Calculated properties

| Crystal | Symmetry | Case | Method | Result |
|---|---|---|---|---|
| ordered Sn0.5Ge0.5Bi2Te4 | C2/m | freestanding sheet, 2 layers thick | rev-vdW-DF2 | VBM depth below vacuum 5.08 eV |
| Ga2Al3Sb5 | Cm | neutral Sb vacancy (site 2 of 5), 30-atom cell, from the pure elements | PET-OMAD-S+D3(BJ) (machine-learned potential) | formation energy E_f 3.10 eV |